r2SCAN run on Au2PdSn (space group F-43m) finished: average volume per atom = 18 A^3/atom
r2SCAN run on Mg3SiO4F2 (space group Pnma) finished: formation energy from the elements = -3.3 eV atom⁻¹
r2SCAN run on CaMg5Sn2 (space group Immm) finished: lightness (L*) = 82, a* (CIELAB colour) = 0.00, color parameter b* = -3, CIELAB chroma C* = 3
r2SCAN+rVV10 run on HfBi2 (space group I4/mcm) finished: nearest-neighbour spacing d(Bi–Bi) = 3.06 Å, nearest-neighbour spacing d(Hf–Hf) = 3.08 Å